Compound & Space group & Theory & Bulk modulus B$_{0}$ [GPa] \\
\hline
Fe$_{2}$Co$_{3}$Ni & P4mm, no. 99 & DFT (PBEsol) & 218 \\
TiMoPtAl & Pmmm, no. 47 & DFT (PBEsol) & 202 \\